quartz (SiO2) (P3221), C–Li complex (C_O–Li_i), charge -1, C1 symmetry, local vibrational mode: the only one, in a phonon gap by HSE06 at r2SCAN's lattice (remark: its lab check passed, but had no case like this) -> harmonic wavenumber 1033 1/cm
amorphous In-Ga-Zn-O (In:Ga:Zn = 5:1:3), O atom (bonded to 3 In and 1 Zn; 3.28 Å from the defect) at interstitial H (charge +1; as a hydroxyl; nearest metals In at 2.3 Å, In at 2.5 Å, In at 2.6 Å, Ga at 2.6 Å and In at 3.2 Å) by HSE06 on r2SCAN geometries (remark: such values missed their lab check; a learned potential made the glass) -> electric quadrupole coupling constant C_Q of the O-17 nucleus -1.70 MHz
a 5-layer stack of MoSe2 in AbA CaC AbA CaC AbA stacking, sites lettered from the bottom, anions in capitals by rev-vdW-DF2 (remark: not checked against measurements) -> interplanar spacing across the van der Waals gap between layers 1 and 2 from the bottom 3.155 angstrom, interplanar spacing across the van der Waals gap between layers 2 and 3 from the bottom 3.155 angstrom, interplanar spacing across the van der Waals gap between layers 3 and 4 from the bottom 3.155 angstrom, interplanar spacing across the van der Waals gap between layers 4 and 5 from the bottom 3.155 angstrom
indium zinc oxide (amorphous, 1 In per 5 Zn), In atom (bonded to 5 O; to 6 O without the defect; 2.63 Å from the defect) at an O vacancy (charge 0; the missing O was bonded to 3 In and 2 Zn; nearest metals In at 1.5 Å, Zn at 2.2 Å, Zn at 2.3 Å, In at 2.6 Å and In at 2.6 Å) by r2SCAN meta-GGA (remark: such values missed their lab check, which had only other elements; a learned potential made the glass; the sign means little, as η is near 1) -> ¹¹⁵In NMR quadrupolar coupling parameter C_Q -133 MHz, electric-field-gradient (EFG) asymmetry η 0.91
tetragonal rutile SnO2, vacant O site (VO), charge 0 by r2SCAN meta-GGA (remark: such values missed their lab check) -> initial-state chemical shift of the oxygen 1s binding energy for one atom 2.6 Å from the centre of the defect, referenced to the perfect lattice 0.03 eV, initial-state ΔEB(O 1s) w.r.t. perfect crystal (avg. of 4 atoms at r = 2.9 Å from defect center, lower-valued of 2 site types at this r) 0.06 eV, mean O 1s BE shift vs. defect-free bulk in the initial-state approximation (4 atoms 2.9 Å from the defect centre, higher-valued of 2 groups at this distance) 0.17 eV, initial-state contribution to the O 1s XPS binding-energy shift from the pristine crystal, averaged over 2 atoms 3.2 Å from the defect centre -0.02 eV, initial-state contribution to the O 1s XPS binding-energy shift from the pristine crystal, averaged over 2 atoms 3.5 Å from the defect centre 0.00 eV
am-InGaZnO4, Ga atom (with a share of the trapped electrons; neighbours O at 1.93, 1.94 and 2.00 Å; nearest metal In at 2.63 Å; 1.86 Å from the defect) at an O vacancy (charge 0; the missing O was bonded to 1 In and 2 Ga; nearest metals Ga at 1.9 Å, In at 2.2 Å, Ga at 3.0 Å, In at 3.0 Å and Zn at 3.5 Å) by HSE06 on r2SCAN geometries (remark: such values missed their lab check; a learned potential made the glass; includes a lasting rearrangement of the glass; the sign means little, as η is near 1) -> ⁷¹Ga quadrupole coupling constant (C_Q) 19.6 MHz, electric-field-gradient (EFG) asymmetry η 0.89
amorphous In-Ga-Zn-O (In:Ga:Zn = 1:3:2), Ga atom (bonded to 4 O; 3.63 Å from the defect) at interstitial H (charge -1; as a hydroxyl; nearest metals Ga at 2.4 Å, Zn at 2.6 Å, In at 3.0 Å, Ga at 3.1 Å and Zn at 3.3 Å) by HSE06 on r2SCAN geometries (remark: such values missed their lab check; a learned potential made the glass; metals trap two of the electrons, and in HSE06 such forms are almost never as stable as charge +1; includes a lasting rearrangement of the glass) -> ⁷¹Ga quadrupole coupling constant (C_Q) -19.7 MHz
Co(CH3NC(CH3)NCH2)(Me-amd) adsorbed on Co/Si-terminated CoSi(100), Me-amd: N,N'-dimethylacetamidinate by rev-vdW-DF2 (remark: some starts fell apart, so it may be short-lived) -> d(Co–H) in the adsorbate 1.73 angstrom, d(C–H) in the adsorbate 1.17 angstrom, maximum C-N bond length within the adsorbate 1.48 angstrom, r(C–C) within the adsorbate 1.51 angstrom, d(Co–N) in the adsorbate 1.97 angstrom
amorphous In-Zn oxide (In:Zn = 1:3), In atom (bonded to 5 O; to 6 O without the defect; 2.75 Å from the defect) at interstitial H (charge -1; as H on metal; nearest metals Zn at 1.6 Å, Zn at 1.9 Å, In at 2.7 Å, Zn at 2.9 Å and Zn at 2.9 Å) by LAK on r2SCAN geometries (remark: such values missed their lab check, which had only other elements; a learned potential made the glass; usually not the lowest form at this charge; includes a lasting rearrangement of the glass; the sign means little, as η is near 1) -> ¹¹⁵In NMR quadrupolar coupling parameter C_Q 308 MHz
ligand-transfer intermediate in the gas-phase reaction Rh(CH2CHCH2)(CO)2 + AlCl3 → RhCl(CO)2 + Al(CH2CHCH2)Cl2, singlet, with both the old and the new bonds by ωB97X-D3(BJ) -> r_Al–C (bond formed during the reaction) 1.99 angstrom, Al–C Mayer BO (bond made in the reaction) 0.94
isolated Cu adatom on a pseudomorphic Ru monolayer on Ir(111) by transition-state theory on RPBE with r2SCAN+rVV10's prefactor (remark: not checked against measurements; the added element's arrangement is assumed; only a scale, as the barrier is under 3 kT) -> hop frequency per pathway in the easiest direction at 250 °C 1.9e+11 s⁻¹, hop frequency per pathway in the easiest direction at 400 °C 3.4e+11 s⁻¹
h-BN-like AlN with 8.33% Sc substitution on the cation sublattice, layers constrained to be planar, stress-free, one quasi-random Al44Sc4N48 cell by DFT (PBEsol) (remark: the same calculation in HSE06 missed its lab check) -> calculated energy band gap (counting any defect levels) 2.79 eV
amorphous Ta2O5 with 4.7 OH per 100 Å² of surface, full inhibitor layer of butanethiol (bound by BuSH + OH* → C4H9S* + H2O), 1.27 nm² cell, 3.1 molecules per nm² by optB88-vdW//r2SCAN+rVV10 (remark: r2SCAN+rVV10 missed its lab check on layers' densities and losses; one patch of a glass that a learned potential made; the full layer is unfavourable at 200 °C and 100 Pa; the slab has a lower form) -> mean reaction energy, ΔE_rxn, per molecule -0.18 eV, reaction energy for refilling the vacancy left by the most weakly bound molecule -0.31 eV
P-for-N substitution in a suspended h-BN monolayer by HSE06 hybrid DFT (remark: depends on the cell's size; a lower bound, as the guest's own compounds aren't counted; not checked against measurements) -> formation energy of the neutral defect under B-rich conditions, with P from black P 1.36 eV, formation energy of the neutral defect under N-rich conditions, with P from black P 4.03 eV
uncovered (0001) face of ruthenium, band of the rock of CH3 bonded to N (mixed with the antisymmetric deformation of CH3 bonded to N; the highest in wavenumber of 4 such; 4 modes per cell) at the reacting site after the step Hf(NMe2)4 → Hf(NMe2)3* + NMe2*, 1.0 nm² cell by DFT (PBEsol) (remark: not checked against measurements; the product may have lower forms) -> absolute IR intensity A per cell (E-field perpendicular to the surface) 11 km/mol
BMe3 adsorbed on Si(100)-(2×1), with one Cl on each dimer atom, coverage 0.85 per nm², intact by HSE06-D3//r2SCAN+rVV10 (remark: not checked against measurements) -> adsorption energy (negative if bound) -0.29 eV
O-site N dopant in amorphous InGaZnO (In/Ga/Zn = 1/1/2), at an O site originally bonded to Zn at 1.93 Å, Zn at 2.01 Å, In at 2.08 Å, Zn at 2.11 Å by DD-PBE0 (remark: a learned potential made the glass; not checked against measurements, and a related check on crystals missed; a single hole may be bound too weakly; one site in one model) -> charge-state transition level (+1/0) under the CBM 1.23 eV, charge-state transition level (0/−1) under the CBM 1.00 eV, charge-state transition level (+1/0) referenced to the VBM 2.27 eV, charge-state transition level (0/−1) referenced to the VBM 2.50 eV
cubic AlAs, migration of the Cu interstitial, path: the lowest for long-range travel, charge +1 by HSE06 hybrid DFT (remark: not checked against measurements) -> lowest principal value of the elastic dipole difference, saddle point minus orientation-averaged ground state (positive = expansive) -0.8 eV, second-largest eigenvalue of the migration dipole tensor P_sad − ⟨Pgs⟩, ground state averaged over its orientations, positive sign for dilation -0.2 eV, highest principal value of the activation elastic dipole tensor (saddle point minus orientation-averaged ground state, positive for expansion) -0.2 eV
gas-phase ion-pair formation e⁻ + Mo(tBu)Cl5 → Mo(tBu)Cl4⁺ (as loosely held pieces) + Cl⁻ + e⁻ by PBE0-D3(BJ)//ωB97X-D3(BJ) (remark: not checked against measurements; the neutral has a lower form) -> thermochemical threshold Eth(0 K) 4.79 eV
gallium zinc oxide (amorphous, 5 Ga per 1 Zn), Ga atom (with a share of the trapped electrons; neighbours O at 1.88, 1.91 and 2.01 Å; nearest metal Ga at 2.64 Å; 1.57 Å from the defect) at an O vacancy (charge 0; the missing O was bonded to 3 Ga; nearest metals Ga at 1.6 Å, Ga at 1.6 Å, Ga at 2.3 Å, Ga at 3.3 Å and Ga at 3.7 Å) by LAK on r2SCAN geometries (remark: such values missed their lab check; a learned potential made the glass) -> ⁷¹Ga quadrupole coupling constant (C_Q) -23.7 MHz, electric-field-gradient (EFG) asymmetry η 0.80
solid Cu2(C6H10)2(C2O4) (C6H10 has SMILES CCC#CCC, C2O4 has SMILES O=C([O-])C(=O)[O-]), molecular crystal, space group P21/c, 2 formula units per primitive cell by r2SCAN+rVV10//rev-vdW-DF2 (remark: the same calculation in rev-vdW-DF2 missed its lab check on differences between like compounds; melting and decomposition are ignored) -> decimal logarithm of the saturated vapour pressure in Pa at 25 °C -11.8, decimal logarithm of the saturated vapour pressure in Pa at 150 °C -2.2, decimal logarithm of the saturated vapour pressure in Pa at 200 °C 0.2, decimal logarithm of the saturated vapour pressure in Pa at 250 °C 2.1, sublimation point at 1 Torr 523 K
magnesium-doped ZnO, rocksalt phase, doping level 25% of cation sites, stress-free, one quasi-random Zn36Mg12O48 cell by HSE06 on r2SCAN+rVV10 geometries (remark: not checked against measurements) -> valence band edge relative to the wurtzite VBM, with levels aligned at the anions 0.28 eV, CBM relative to wurtzite CBM (aligned at the anions) 0.50 eV
w-ZnO:Cd with Cd at 4.17% of cation sites, stress-free, one quasi-random Zn46Cd2O48 cell, single domain by HSE06 hybrid DFT (remark: the same calculation in r2SCAN+rVV10 missed its lab check) -> piezo coefficient d33 10.4 pm/V, piezo coefficient d31 -5.0 pm/V, piezo coefficient d15 -10.6 pm/V, thin-film piezoelectric coefficient d33,f along c, substrate-clamped 5.50 pm/V
hydroxyl-terminated wurtzite ZnO(0001) with bridging OH at a surface density of 5.6 nm⁻², surface O atom (bonded to H and 2 Zn; donating an H bond to O; 0.2 Å above the adsorbate-free surface's top heavy atom; one of 2 alike) beside the adsorbed product of the step OH* + MeSO3H → O3SMe* + H2O, coverage 0.92 per nm² by HSE06 ΔSCF on r2SCAN+rVV10 geometries (remark: its lab check passed, but had no case like this; the slab has an unscreened polarization field; the slab's own field lowers the top's lines by roughly 0.2 eV against the substrate's; the product may have lower forms) -> O 1s core ionization energy (relative to the vacuum level of the surface with no adsorbate, calibrated using one experimental peak) 533.76 eV, O 1s core-level shift with respect to the substrate line 0.65 eV
S substituting for Sc at the coincidence interface of Al3Sc(111) with O-terminated α-quartz SiO2(0001), one solute atom per 0.87 nm², matched at 3:4 surface cells, rotated by 30°, SiO2 strained by 1.7% and 1.7% by DFT (PBEsol) (remark: the same calculation in r2SCAN missed its lab check; an idealized interface, with no sites tried inside the SiO2; the partner has distorted; a lower structure may exist; the conductor would break within itself first; the fracture surfaces are metastable; the bare oxygen-rich face may have a lower form) -> solute-induced change in the work of separation per solute atom in the Rice-Wang model, solute on the Al3Sc side after fracture (negative = embrittling) -0.39 eV
β-Si3N4(0001) with a mixed termination of 6.0 NH2 nm⁻² and 6.0 NH nm⁻², etch step (*N)2(*NH)Si(OCH3) + HF(g) + H2O(g) → (*N)2(*NH)SiF + CH3OH(g) + H2O(g) (HF replacing OCH3, with H2O as the proton's relay), 1.50 nm² cell by HSE06-D3(BJ)//r2SCAN+rVV10 with a CCSD(T) cluster correction (remark: r2SCAN+rVV10 missed its lab check on barriers; a lower path may exist) -> activation energy from the adsorbed state 1.79 eV, ΔETS vs. isolated reactants 0.65 eV, energy barrier for the back reaction from the adsorbed product complex 1.91 eV
amorphous In-Ga-Zn-O (In:Ga:Zn = 4:2:3), Ga atom (bonded to 4 O; 3.65 Å from the defect) at an O vacancy holding one H (charge -1; as H on metal; the missing O was bonded to 2 In and 1 Ga; nearest metals Ga at 1.7 Å, In at 2.1 Å, Zn at 2.7 Å, In at 3.4 Å and Zn at 3.5 Å) by HSE06 on r2SCAN geometries (remark: such values missed their lab check; a learned potential made the glass; it may ionize in a larger cell; metals trap two of the electrons, and in HSE06 such forms are almost never as stable as charge +1; includes a lasting rearrangement of the glass) -> ⁷¹Ga quadrupole coupling constant (C_Q) 16.2 MHz
anatase TiO2 (I41/amd), Ga on the Ti site (GaTi), with the pure elements as reservoirs by HSE06 hybrid DFT (remark: a hybrid suits this metal reservoir poorly; not checked against measurements) -> defect formation energy E^f for a mid-gap Fermi level 5.49 eV, most stable charge state with the Fermi level at midgap -1 e, E_form at the VBM (q = -1) 7.33 eV
reaction Mo(CH3NCH2)(N(CH3)2)3* → Mo(N(CH3)2)3* + CH3NCH2* on Mo/N-terminated β-Mo2N(001) by harmonic transition-state theory on r2SCAN+rVV10//rev-vdW-DF2 (remark: the same calculation in rev-vdW-DF2 missed its lab check on barriers) -> decadic logarithm of the forward rate coefficient in s⁻¹ at 200 °C 7.5, decadic logarithm of the forward rate coefficient in s⁻¹ at 300 °C 8.4, decadic logarithm of the forward rate coefficient in s⁻¹ at 400 °C 9.1, log10 kb (s⁻¹ per site, unit coverages) at 300 °C -5.0
the gas-phase dissociative ionization e⁻ + InOF → InF + O⁺ + 2 e⁻ by B2GP-PLYP-D3(BJ)//ωB97X-D3(BJ) (remark: not checked against measurements) -> thermochemical threshold Eth(0 K) 15.64 eV
indium zinc oxide (amorphous, 2 In per 1 Zn), In atom (bonded to 6 O; 3.04 Å from the defect) at interstitial H (charge +1; as a hydroxyl; nearest metals Zn at 2.3 Å, In at 2.6 Å, In at 2.7 Å, In at 2.8 Å and In at 2.8 Å) by r2SCAN meta-GGA (remark: not checked against measurements; a learned potential made the glass; without the cell's charged background, about 0.2 eV higher per unit of positive charge; with the core hole its sign may differ) -> initial-state In 1s core-level binding energy shift relative to the In average in the defect-free film 0.02 eV, initial-state contribution to the In 1s binding energy shift, referenced to the same atom with no defect present 0.10 eV
clean (110) facet of W, reaction HfCp(NMe2)3 → Hf(NMe2)3* + C5H5* (HfCp(NMe2)3 = (cyclopentadienyl)tris(dimethylamido)hafnium), 1.13 nm² cell by rev-vdW-DF2//r2SCAN+rVV10 (remark: r2SCAN+rVV10 missed its lab check on barriers; a higher saddle may lie on the way; crowded by its periodic images; the saddle may be that of another motion) -> saddle-point energy relative to the isolated reactants -2.24 eV